Calculated properties

Within HSE06 hybrid DFT, cubic NaBaHgAs [F-43m, cubic] is found to have a volume of 29.4 Å³/atom.
Within DFT (PBEsol), orthorhombic PbCdSnTe<sub>3</sub> [Imm2, orthorhombic] is found to have a lattice constant a of 4.423 Å, a lattice constant b of 6.292 Å, a lattice constant c of 13.13 Å, a density of 7.462 g/cm³ and a mean distance to the nearest neighbour of 3.052 Å.
triclinic HfTiTa<sub>8</sub>Mo<sub>2</sub> [P-1, triclinic] was studied in PET-MAD-S 1.6 (machine-learned potential), where its volume equals 17.9 Å³/atom.
Within DFT (PBEsol), monoclinic Rb<sub>4</sub>Au<sub>2</sub>HCl [P2/m, monoclinic] is found to have a mean electronic relative permittivity of 3.444 and a long-wavelength refractive index (mean over directions) of 1.856.
GaAl3P3Sb [Cm] was studied in r2SCAN meta-GGA (remark: without LO-TO splitting), where its highest zone-center phonon equals 423 cm-1.
trigonal VSnS<sub>2</sub>Te<sub>2</sub> [P3m1, trigonal] was studied in PBEsol+SOC, where its density of states within about 0.2 eV of the Fermi level equals 0.396 states/eV per atom, its largest spin moment on one atom equals 0.990 μB and its largest orbital moment on one atom, in size equals 0.011 μB.
Within HSE06 hybrid DFT, SrGaB2O6 [R-3] (-0.5% biaxial strain in the (0001) plane) is found to have a density of states within about 0.2 eV of the Fermi level of 0.549 states/eV per atom, an energy relative to the unstrained cell of 0.312 meV/atom and a mean in-plane stress, positive in tension of -1.062 GPa.
Within DFT (PBEsol), tetragonal KGaPo<sub>2</sub> [I4/mcm, tetragonal] is found to have an elastic constant C44 of 10.15 GPa, a Poisson's ratio (Hill average) of 0.258, a longitudinal speed of sound in a polycrystal of 2.278 km/s, a transverse speed of sound in a polycrystal of 1.302 km/s and an elastic Debye temperature of 134.0 K.